DFT results

BaZnSb2 (No. 62) by r2SCAN => total magnetic moment per atom 0.00 μ_B/atom
Sr4ZrTi3O12 (I4mm) by r2SCAN with the gap of HSE06, with independent particles => maximum principal long-wavelength index of refraction 2.13, E0 (Wemple-DiDomenico model) 7.9 eV
Ga2SnTe (No. 122) by Boltzmann equation in r2SCAN => off-diagonal fraction κOD/κL at 300 K (BTE, r2SCAN) 1.00 %, anisotropy factor κ_lat(max)/κ_lat(min) at T = 300 K from the BTE with the r2SCAN meta-GGA 1.12, r2SCAN BTE phonon thermal conductivity κph in the direction of poorest heat conduction at 300 K 8.24 W m-1 K-1, mean ratio of phonon line width to phonon frequency at 300 K (DFT-BTE, r2SCAN) 1.10 %, average lattice thermal conductivity at 300 K (r2SCAN) 8.9 W m-1 K-1
MgZn3Se4 (No. 121) by r2SCAN => LTC in the direction of easiest heat flow at 300 K from the phonon Boltzmann equation at the r2SCAN level 12.92 W m-1 K-1, mean κ_lat at 300 K with no phonon–isotope scattering (r2SCAN phonon BTE) 13.45 W m-1 K-1, 4ph scattering rate Γ_4ph normalised by the total rate for heat-carrying modes at 300 K (BTE with r2SCAN force constants) 14.8 %, Λ50 at 300 K (phonon BTE, r2SCAN) 161.7 nm, r2SCAN-BTE κl ∥ a at 300 K 12.92 W m-1 K-1, κph(300 K) parallel to b from the Peierls–Boltzmann equation at the r²SCAN level 12.92 W m-1 K-1
KSc3Se4 (No. 166) by r2SCAN => formation energy from the elements -1.84 eV/atom
Mg3CdS4 (No. 215), (100) surface by r2SCAN => surface energy per unit area 0.90 J/m2
Zr4AlSnC2 (No. 187) by r2SCAN => total magnetic moment per atom 0.00 μ_B/atom
HgGaSbTe (Pmn21), temperature: 300, grain: 20 by r2SCAN+rVV10 => 4ph scattering rate Γ_4ph normalised by the total rate for heat-carrying modes at 300 K (BTE with r2SCAN force constants) 29.5 %, Λ50 at 300 K (phonon BTE, r2SCAN) 13.7 nm